Calculated properties

Within DFT (r2SCAN), interstitial Co (Co_i) in HfZrO4 (HZO) (No. 65) (remark: this charge state isn't settled) is found to have a distance from the Co atom to its nearest neighbour, O (charge +2) of 1.91 Å. Within DD-RSH-CAM, Co incorporated on the La sublattice (Co_La) in hexagonal lanthanum(III) oxide (No. 164) is found to have a distance from the Co atom to its nearest neighbour, O (charge -4) of 2.05 Å and a displacement of the Co atom from the lattice site (charge -4) of 1.07 Å. Interstitial Co in cubic Y2O3 (Ia-3) was studied in hybrid DFT (HSE06), where its distance from the Co atom to its nearest neighbour, O (charge -2) equals 1.84 Å. Within DD-RSH-CAM, interstitial Co in MgAl2O4 spinel (Fd-3m) is found to have a distance from the Co atom to its nearest neighbour, O (charge +4) of 1.85 Å, a distance from the Co atom to its nearest neighbour, O (charge +3) of 1.82 Å, a distance from the Co atom to its nearest neighbour, O (charge +2) of 1.92 Å, a distance from the Co atom to its nearest neighbour, O (charge +1) of 1.99 Å, a distance from the Co atom to its nearest neighbour, O (charge 0) of 1.91 Å and a distance from the Co atom to its nearest neighbour, O (charge -1) of 1.99 Å.